{"formula": "transition state for the gas-phase protolysis reaction TaBr₅ + H₂O₂ → Ta(OOH)Br₄ + HBr", "case": "on the singlet potential energy surface", "xc": "ωB97X-D3(BJ)", "interatomic distance R(H-Br) of the incipient bond [Å]": 1.55, "Mayer bond order of the developing hydrogen–bromine bond": 0.71}
{"formula": "the transition state of the gas-phase protolysis WBr5 + N2H4 → W(NH2NH)Br4 + HBr", "case": "doublet path", "xc": "ωB97X-D3(BJ)", "interatomic distance R(H-Br) of the incipient bond [Å]": 1.62, "Mayer bond order of the developing hydrogen–bromine bond": 0.62}
{"formula": "transition state for gas-phase addition of HBr to MoO₂Cl₂ to form MoO(OH)BrCl₂", "case": "on the singlet potential energy surface", "xc": "ωB97X-D3(BJ)", "H-Br distance (breaking bond) [Å]": 1.74, "Mayer bond order of the scissile hydrogen–bromine bond": 0.45, "interatomic distance R(Mo-Br) of the incipient bond [Å]": 2.92, "Mayer bond order of the developing molybdenum–bromine bond": 0.51, "interatomic distance R(H-O) of the incipient bond [Å]": 1.18, "Mayer bond order of the developing hydrogen–oxygen bond": 0.47}